Calculated properties

| compound | system | theory | E$_{B}$ of occupied level 1 (numbered from the HOMO, degenerate levels grouped) [eV] |
|---|---|---|---|
| gaseous TeO(OH)2 | name: dihydroxooxotellurium | G0W0@ωB97X-D3(BJ)//ωB97X-D3(BJ) | 10.6 |